crystal & space group & case & functional & remark & E_vac − E_CBM [eV] \\
\hline
tetragonal RbNa2TaSe4(100) slab & I-42m, #121 & slab thickness = 11.3 Å & r2SCAN+D3(BJ) & - & 3.8 \\
tetragonal Ba3ZnN2O(110) slab & P4/mmm, #123 & slab thickness = 8.6 Å & r2SCAN meta-GGA & - & 1.6 \\
tetragonal Cs4KAu5(110) slab & P4/mmm, #123 & slab thickness = 8.8 Å & HSE06 hybrid DFT & - & 2.4 \\
orthorhombic CdHgS2(010) slab & Pmc21, #26 & slab thickness = 7.2 Å & DFT (PBEsol) & - & 4.8 \\
monoclinic In3PSb2(010) slab & Cm, #8 & slab thickness = 20.1 Å & HSE12s & - & 4.1 \\
rhombohedral SrUO4(11-20) slab & R-3m, #166 & slab thickness = 3.9 Å & r2SCAN meta-GGA & - & 2.7 \\
MnCO3 & P2/c & (010) surface, 14.3 Å film & vdW-DF-C09 & not the ground state & 3.7 \\
trigonal NaTl2CrCl6(11-20) slab & P-3m1, #164 & slab thickness = 13.8 Å & vdW-DF & - & 4.4 \\
CuB2C8N8 & - & neutral Vac_{C} (site 1 of 3) in a sheet, supercell of 19 atoms & HISS & doubtful & 4.5 \\
monoclinic Ba2HgO2Br2(010) slab & C2/m, #12 & slab thickness = 4.2 Å & mBEEF & - & 2.5 \\
cubic PtGeTe(001) slab & P213, #198 & slab thickness = 12.5 Å & HSE06 hybrid DFT & - & 4.7 \\
K2Li2ThS4 & C2/m & (010) surface, 6.2 Å film & r2SCAN meta-GGA & - & 1.3 \\